Simulation summary

NdMnSbO [P4/nmm] (at 300 K) was studied in DFT-r2SCAN, where its median free path (heat carriers) equals 25 nm, its median speed (heat carriers) equals 2.0 km/s and its median lifetime (heat carriers) equals 13 ps.

Within r2SCAN+U, Ca2MnTa2O8 [C2/c] (at 300 K) is found to have a median free path (heat carriers) of 8.2 nm, a median speed (heat carriers) of 2.5 km/s and a median lifetime (heat carriers) of 3.2 ps.